Computed values

| Formula | Functional | γ_int [J m⁻²] |
|---|---|---|
| La3In on diamond(110) | DFT (r2SCAN) | 3.34 |
| Ti3Pd5 on F-terminated diamond(110) | DFT (r2SCAN) | -3.16 |
| ErSi on Si(001), with segregated Te | DFT (r2SCAN) | 0.88 |
| Si(100)/TaRu interface | DFT (r2SCAN) | -0.08 |
| ZnTe(001)/YAs interface | DFT (r2SCAN) | 0.26 |
| β-Ga2O3(001)/VP interface | DFT (r2SCAN) | 1.26 |
| NbC on ZnO(0001) | DFT (r2SCAN) | -1.41 |
| AlGaN2(000-1)/NbS interface | DFT (r2SCAN) | 1.17 |
| Ti2Ga on GaAs(001) | DFT (r2SCAN) | 0.34 |
| YPt3 on Si(110) | DFT (r2SCAN) | -0.83 |
| Li on ZnS(110) | DFT (r2SCAN) | -3.45 |
| RhGe on β-Ga2O3(001) | DFT (r2SCAN) | 1.82 |